r2SCAN gives orthorhombic MgSeO₄ (Cmcm) an εs of 6.8.

r2SCAN and r2SCAN+rVV10 predicts that orthorhombic ordered Ba₀.₇₅Sr₀.₂₅Te (Cmmm) has an εs of 11.1.

r2SCAN predicts that monoclinic MgInF₅ (C2/c) has an εs of 7.3.

r2SCAN and r2SCAN+rVV10 predicts that monoclinic ordered Mg₀.₅Zn₀.₅Te (Cm) has an εs of 8.7.

r2SCAN gives rhombohedral Ag₃AuS₂ (R32) an εs of 13.1.

r2SCAN predicts that LiSi2B (P42/nmc) has an εs of 18.5.

r2SCAN+U and HSE06 predicts that triclinic La₂FeGeO₆ (P-1) has an εs of 26.3.

r2SCAN gives Mg2HfSnO6 (R3) an εs of 13.2.

r2SCAN gives triclinic ZnGa₂Se₂S₂ (P1) an εs of 9.2.

r2SCAN and HSE06 predicts that rhombohedral Sr₄RuO₆ (R-3c) has an εs of 15.5.

r2SCAN and r2SCAN+rVV10 gives orthorhombic SrZrSe₃ (Pnma) an εs of 26.4.

r2SCAN gives orthorhombic CaAgP (Pnma) an εs of 19.4.

r2SCAN+U and HSE06 gives Mn₂SiO₄ olivine an εs of 9.6. In experiments on it, the static permittivity is 8.5 (ceramic, microwave frequency, sintered in N2).

r2SCAN gives orthorhombic Nd₄O₄Se₃ (Amm2) an εs of 21.0.

r2SCAN predicts that orthorhombic BaSrSiO₄ (P2₁2₁2₁) has an εs of 13.1.

r2SCAN and r2SCAN+rVV10 gives trigonal Bi₂Sn₂Se₅ (P-3m1) an εs of 165.0.

r2SCAN and r2SCAN+rVV10 gives tetragonal CaAg₂SnS₄ (I-42m) an εs of 8.6.

r2SCAN+rVV10 and PBEsol+U predicts that cubic Y₂MnTe₄ (Fd-3m) has an εs of 14.8.

r2SCAN gives orthorhombic SrLa₂O₄ (Pnma) an εs of 28.8.

r2SCAN gives melilite-type Ba₂ZnGe₂OS₆ an εs of 8.4.

r2SCAN predicts that monoclinic Na₂PdF₄ (P2₁/c) has an εs of 5.3.

r2SCAN gives triclinic Ga(SO₄)F (P-1) an εs of 6.6.

r2SCAN and HSE06 gives Ca4EuO(BO3)3 (Cm) an εs of 10.5.

r2SCAN gives Sn4O(PO4)2 (P21/c) an εs of 10.6.